First-principles data

We ran DFT (PBEsol) on orthorhombic GaInNAs in Pmc2$_{1}$ and found that its isotropic shear modulus μ (Hill approximation) is 41.48 GPa, its Hill-averaged Young's modulus is 108.7 GPa, its ν (Hill average) is 0.311, its Vickers hardness (empirical model) is 6.263 GPa, its longitudinal wave speed c$_{L}$ in a polycrystal is 4.966 km/s and its S-wave velocity of the polycrystalline material is 2.603 km/s. We ran PET-MAD-S 1.6 (machine-learned potential) on orthorhombic Hg$_{2}$CdSeTe$_{2}$ in Cmc2$_{1}$ and found that its isotropic shear modulus μ (Hill approximation) is 13.64 GPa, its Hill-averaged Young's modulus is 36.84 GPa, its ν (Hill average) is 0.351, its longitudinal wave speed c$_{L}$ in a polycrystal is 2.903 km/s, its S-wave velocity of the polycrystalline material is 1.392 km/s and its Debye temperature Θ$_{D}$ from the average sound velocity is 144.8 K. We ran PET-MAD-S 1.6 (machine-learned potential) on tetragonal Cu$_{2}$Ag$_{5}$ in I4/mmm and found that its isotropic shear modulus μ (Hill approximation) is 31.81 GPa, its Hill-averaged Young's modulus is 85.84 GPa, its elastic stiffness c11 is 143.2 GPa, its elastic stiffness c12 is 58.34 GPa, its elastic stiffness c13 is 86.93 GPa and its elastic stiffness c33 is 105.0 GPa. When MgHg2ZnTe4 in R3m is calculated with DFT (PBEsol), the isotropic shear modulus μ (Hill approximation) is 14.48 GPa, the Hill-averaged Young's modulus is 38.92 GPa, the elastic stiffness c11 is 64.77 GPa, the elastic stiffness c12 is 32.31 GPa, the elastic stiffness c13 is 27.71 GPa and the elastic stiffness c33 is 69.28 GPa. When Hf2Pt2AlSb in I-42d is calculated with DFT (PBEsol), the isotropic shear modulus μ (Hill approximation) is 69.17 GPa, the Hill-averaged Young's modulus is 180.5 GPa, the elastic stiffness c11 is 231.1 GPa, the elastic stiffness c12 is 117.4 GPa, the elastic stiffness c13 is 115.1 GPa and the elastic stiffness c33 is 228.6 GPa. We ran PET-OMAD-S (machine-learned potential) on rhombohedral Au$_{3}$Ba$_{2}$ in R$\bar{3}$m and found that its isotropic shear modulus μ (Hill approximation) is 14.49 GPa, its Hill-averaged Young's modulus is 38.12 GPa, its elastic stiffness c11 is 69.31 GPa, its elastic stiffness c12 is 43.28 GPa, its elastic stiffness c13 is 23.77 GPa and its elastic stiffness c33 is 31.14 GPa. We ran SevenNet-0 (machine-learned potential) on rhombohedral NiCu$_{3}$PtNb in R3m and found that its isotropic shear modulus μ (Hill approximation) is 52.34 GPa, its Hill-averaged Young's modulus is 143.4 GPa, its ω$_{max}$(Γ) of the simulation cell is 361.6 cm⁻¹, its energy relative to the composition-weighted average of NbPtCu$_{4}$ and NbPtNi$_{4}$ in their F$\bar{4}$3m forms is -17.36 meV atom⁻¹, its ν (Hill average) is 0.370 and its longitudinal wave speed c$_{L}$ in a polycrystal is 4.703 km/s. When In6Te4Se3S in P1 is calculated with PET-OMat-S (machine-learned potential), the isotropic shear modulus μ (Hill approximation) is 17.80 GPa, the Hill-averaged Young's modulus is 44.85 GPa, the ω$_{max}$(Γ) of the simulation cell is 200.7 cm⁻¹, the ν (Hill average) is 0.260, the longitudinal wave speed c$_{L}$ in a polycrystal is 3.017 km/s and the S-wave velocity of the polycrystalline material is 1.719 km/s. When orthorhombic Ir$_{2}$Ti in Cmmm is calculated with PET-MAD-S 1.6 (machine-learned potential), the isotropic shear modulus μ (Hill approximation) is 147.1 GPa, the Hill-averaged Young's modulus is 368.6 GPa, the ν (Hill average) is 0.253, the longitudinal wave speed c$_{L}$ in a polycrystal is 5.198 km/s, the S-wave velocity of the polycrystalline material is 2.990 km/s and the Debye temperature Θ$_{D}$ from the average sound velocity is 405.0 K. When orthorhombic Fe$_{2}$LaAsN in Cmcm is calculated with MACE-MPA-0 (machine-learned potential), the isotropic shear modulus μ (Hill approximation) is 45.56 GPa, the Hill-averaged Young's modulus is 115.4 GPa, the ν (Hill average) is 0.267, the longitudinal wave speed c$_{L}$ in a polycrystal is 4.283 km/s, the S-wave velocity of the polycrystalline material is 2.417 km/s and the Debye temperature Θ$_{D}$ from the average sound velocity is 328.5 K. When CaAg2Sn in Pmmn is calculated with PET-OMat-S (machine-learned potential) (remark: doubtful: it relaxed to a cell whose proportions differ from the given one's by over 8%), the isotropic shear modulus μ (Hill approximation) is 18.46 GPa, the Hill-averaged Young's modulus is 48.62 GPa, the ν (Hill average) is 0.317, the longitudinal wave speed c$_{L}$ in a polycrystal is 3.208 km/s, the S-wave velocity of the polycrystalline material is 1.660 km/s and the Debye temperature Θ$_{D}$ from the average sound velocity is 194.0 K. When orthorhombic HgCd$_{4}$SSe$_{4}$ in Imm2 is calculated with Stillinger-Weber (force field), the isotropic shear modulus μ (Hill approximation) is 29.95 GPa, the Hill-averaged Young's modulus is 76.12 GPa, the ν (Hill average) is 0.271, the longitudinal wave speed c$_{L}$ in a polycrystal is 3.951 km/s, the S-wave velocity of the polycrystalline material is 2.215 km/s and the Debye temperature Θ$_{D}$ from the average sound velocity is 244.2 K. When Hf2AlGe4 in P-4m2 is calculated with PET-OMat-S (machine-learned potential), the isotropic shear modulus μ (Hill approximation) is 50.47 GPa, the Hill-averaged Young's modulus is 129.0 GPa, the elastic stiffness c11 is 165.4 GPa, the elastic stiffness c12 is 71.15 GPa, the elastic stiffness c13 is 71.37 GPa and the elastic stiffness c33 is 121.3 GPa. When triclinic Zr$_{2}$In$_{3}$Tl$_{5}$Te$_{8}$ in P1 is calculated with MACE-MPA-0 (machine-learned potential), the isotropic shear modulus μ (Hill approximation) is 7.44 GPa, the Hill-averaged Young's modulus is 18.56 GPa, the ω$_{max}$(Γ) of the simulation cell is 134.1 cm⁻¹, the ν (Hill average) is 0.247, the longitudinal wave speed c$_{L}$ in a polycrystal is 1.802 km/s and the S-wave velocity of the polycrystalline material is 1.044 km/s. We ran DFT (r2SCAN) on tetragonal CuBa$_{2}$Si$_{2}$O$_{7}$ in P$\bar{4}$2$_{1}$m and found that its isotropic shear modulus μ (Hill approximation) is 43.02 GPa, its Hill-averaged Young's modulus is 111.9 GPa, its elastic stiffness c11 is 165.6 GPa, its elastic stiffness c12 is 77.32 GPa, its elastic stiffness c13 is 62.43 GPa and its elastic stiffness c33 is 120.3 GPa. We ran DFT (PBEsol) on orthorhombic Sr$_{3}$GeO in Imma (remark: doubtful: differences from other cells or methods may come from unequal k-meshes, smearings or other settings) and found that its isotropic shear modulus μ (Hill approximation) is 18.68 GPa and its Hill-averaged Young's modulus is 49.80 GPa. When tetragonal Mg$_{2}$K$_{2}$AsSb in P4mm is calculated with DFT (r2SCAN), the isotropic shear modulus μ (Hill approximation) is 17.93 GPa, the Hill-averaged Young's modulus is 44.08 GPa, the elastic stiffness c11 is 65.20 GPa, the elastic stiffness c12 is 7.64 GPa, the elastic stiffness c13 is 15.06 GPa and the elastic stiffness c33 is 40.99 GPa. We ran DFT (PBEsol) on Ni2Pd3AuZn6 in I4mm and found that its isotropic shear modulus μ (Hill approximation) is 54.40 GPa, its Hill-averaged Young's modulus is 147.0 GPa, its ω$_{max}$(Γ) of the simulation cell is 240.4 cm⁻¹, its ν (Hill average) is 0.351, its longitudinal wave speed c$_{L}$ in a polycrystal is 4.700 km/s and its S-wave velocity of the polycrystalline material is 2.252 km/s. We ran DFT (PBEsol) on monoclinic Zn$_{2}$CaRb$_{2}$S$_{4}$ in C2/m and found that its isotropic shear modulus μ (Hill approximation) is 19.86 GPa, its Hill-averaged Young's modulus is 49.50 GPa, its ν (Hill average) is 0.246, its longitudinal wave speed c$_{L}$ in a polycrystal is 4.062 km/s and its S-wave velocity of the polycrystalline material is 2.357 km/s. We ran DFT (r2SCAN) on orthorhombic BiAlO$_{4}$ in Cmmm and found that its isotropic shear modulus μ (Hill approximation) is 101.3 GPa, its Hill-averaged Young's modulus is 259.1 GPa, its ν (Hill average) is 0.278, its longitudinal wave speed c$_{L}$ in a polycrystal is 6.666 km/s, its S-wave velocity of the polycrystalline material is 3.696 km/s and its Debye temperature Θ$_{D}$ from the average sound velocity is 548.0 K. We ran hybrid DFT (HSE06) on monoclinic Al$_{3}$Au$_{3}$SeS$_{5}$ in Cm and found that its isotropic shear modulus μ (Hill approximation) is 31.35 GPa, its Hill-averaged Young's modulus is 83.44 GPa, its energy relative to the composition-weighted average of AuAlS$_{2}$ and AuAlSe$_{2}$ in their R$\bar{3}$m forms is 7.934 meV atom⁻¹, its ν (Hill average) is 0.331, its longitudinal wave speed c$_{L}$ in a polycrystal is 4.436 km/s and its S-wave velocity of the polycrystalline material is 2.231 km/s. When monoclinic In$_{2}$ScCu$_{3}$O$_{6}$ in C2/m is calculated with AM05, the isotropic shear modulus μ (Hill approximation) is 33.42 GPa, the Hill-averaged Young's modulus is 92.26 GPa, the ν (Hill average) is 0.380, the longitudinal wave speed c$_{L}$ in a polycrystal is 5.492 km/s, the S-wave velocity of the polycrystalline material is 2.415 km/s and the Debye temperature Θ$_{D}$ from the average sound velocity is 340.5 K. We ran DFT (r2SCAN) on monoclinic HfKO$_{3}$ in C2/m and found that its isotropic shear modulus μ (Hill approximation) is 49.63 GPa, its Hill-averaged Young's modulus is 129.9 GPa, its ν (Hill average) is 0.309, its longitudinal wave speed c$_{L}$ in a polycrystal is 5.373 km/s, its S-wave velocity of the polycrystalline material is 2.824 km/s and its Debye temperature Θ$_{D}$ from the average sound velocity is 388.5 K. We ran MACE-MPA-0+D3(BJ) (machine-learned potential) on GaAlS2Se in Cmc21 and found that its isotropic shear modulus μ (Hill approximation) is 18.19 GPa, its Hill-averaged Young's modulus is 46.68 GPa, its ω$_{max}$(Γ) of the simulation cell is 459.5 cm⁻¹ and its ν (Hill average) is 0.283.